First-principles data

Mo3Ag [Pm-3m] | DFT (PBEsol) | ρ_calc: 10.70 g/cm3 | average nearest-neighbor distance: 2.790 angstrom | a-axis length: 3.945 angstrom | average distance from the Ag site to its 12 nearest neighbors: 2.790 angstrom
SiGe [P3m1] | r²SCAN+rVV10 | ρ_calc: 3.939 g/cm3 | average nearest-neighbor distance: 2.383 angstrom | a-axis length: 3.916 angstrom | lattice parameter c: 9.589 angstrom | d_avg (Ge site to first-shell neighbours): 2.414 angstrom
CaRuO2S [P4/mmm] | DFT (PBE) | ρ_calc: 4.513 g/cm3 | average nearest-neighbor distance: 2.213 angstrom | a-axis length: 3.874 angstrom | lattice parameter c: 5.032 angstrom | average distance from the Ca site to its 4 nearest neighbors: 2.739 angstrom
ZnTe [F-43m] | DFT (PBE) | ρ_calc: 5.423 g/cm3 | average nearest-neighbor distance: 2.677 angstrom | a-axis length: 6.183 angstrom | average distance from the Te site to its 4 nearest neighbors: 2.677 angstrom [observed: density 5.72 g/cm³ (zincblende, 300 K), a = 6.102 Å (sphalerite, 298 K)]